r2SCAN meta-GGA predicts that Mo3 Ta2 in I4/mmm (on the lattice of W2Mo3) (remark: without LO-TO splitting) has a highest zone-center phonon of 283 cm⁻¹.

HSE06 hybrid DFT gives Ru2 W1 Zn1 in P4/mmm (remark: without LO-TO splitting) a highest zone-center phonon of 230 cm⁻¹.

PET-MAD-S 1.6 (machine-learned potential) predicts that Nb2ZnGa5 in Cmmm (on the lattice of Hf2ZnGa5) (remark: without LO-TO splitting) has a highest zone-center phonon of 234 cm⁻¹.

rVV10 gives nitrosyl chloride (NOCl) in P21/c (at 6 GPa) (remark: without LO-TO splitting) a highest zone-center phonon of 1893 cm⁻¹.

AM05 predicts that Ag1 Cs1 Mg1 S2 in Cmme (remark: without LO-TO splitting) has a highest zone-center phonon of 386 cm⁻¹.

r²SCAN+rVV10 gives 2H-tungsten ditelluride (-1.6% uniaxial strain along [0001]) (remark: without LO-TO splitting) a highest zone-center phonon of 248 cm⁻¹.

DFT (PBEsol) predicts that Hg3 K6 O1 in C2/m (at 3 GPa) (remark: without LO-TO splitting) has a highest zone-center phonon of 314 cm⁻¹.

r2SCAN meta-GGA gives Ge2 In1 O7 Y1 in C2 (-1% biaxial strain in the (001) plane) (remark: without LO-TO splitting) a highest zone-center phonon of 930 cm⁻¹.

DFT (PBEsol) predicts that As2 Ir2 Rb1 in I4/mmm (remark: without LO-TO splitting) has a highest zone-center phonon of 260 cm⁻¹.

r2SCAN meta-GGA predicts that ordered Ba0.5Sr0.5Au2AgZn2 in C2/m (at 3 GPa) (remark: without LO-TO splitting) has a highest zone-center phonon of 187 cm⁻¹.

HSE06 hybrid DFT gives Ga6 In1 P7 in R3m (-1% biaxial strain in the (0001) plane) (remark: without LO-TO splitting) a highest zone-center phonon of 401 cm⁻¹.

SevenNet-0 (machine-learned potential) predicts that Al4 Cd1 P4 Te1 in R3m (-2% uniaxial strain along [11-20]) (remark: without LO-TO splitting) has a highest zone-center phonon of 410 cm⁻¹.

DFT (PBEsol) gives CsRbLi2Sn2S4 in Cm (remark: without LO-TO splitting) a highest zone-center phonon of 441 cm⁻¹.

DFT (PBEsol) gives Na2ZnSnCl6 in R3 (remark: without LO-TO splitting) a highest zone-center phonon of 256 cm⁻¹.

DFT (PBEsol) gives C1 Ge4 Si3 in Pm (remark: without LO-TO splitting) a highest zone-center phonon of 600 cm⁻¹.

HSE06 hybrid DFT predicts that Cd1 Cs1 F6 Li1 in P312 (remark: without LO-TO splitting) has a highest zone-center phonon of 449 cm⁻¹.